Q: What does vdW-DF3-opt2 give for InGa4P4Sb in R3m?
A: The N(E) within ~0.2 eV of E_F is 0.125 states/eV per atom.

Task: estimate the DFT (PBEsol) result for FeIn3 in P42/mnm.
Answer: ΔH_f 0.02 eV/atom